FePd$_{2}$Cu (P4/mmm), (110) facet, 3.8 Å thick film by optPBE-vdW → electronic density of states near the Fermi level (within about 0.2 eV) 0.948 states/eV per atom, degree of spin polarisation around E$_{F}$ -64.83 %, largest on-site spin moment 3.167 μ_B
WMo$_{2}$Ru$_{3}$ (P$\bar{6}$m2) by PBEsol → electronic density of states near the Fermi level (within about 0.2 eV) 0.872 states/eV per atom, Hill-averaged shear modulus G$_{H}$ 132.8 GPa, Young's modulus E in the Hill approximation 348.6 GPa, elastic stiffness coefficient c$_{11}$ 489.4 GPa, elastic stiffness coefficient c$_{12}$ 256.6 GPa, elastic stiffness coefficient c$_{13}$ 178.4 GPa